1. single Mo adatom on Cu(111) with 0.25 ML Ga substituted into the top layer: RPBE (remark: the same calculation in r2SCAN+rVV10 missed its lab check on metal adatoms; the added element's arrangement is assumed) energy change on adsorbing an isolated atom on the surface (negative if bound) -1.983 eV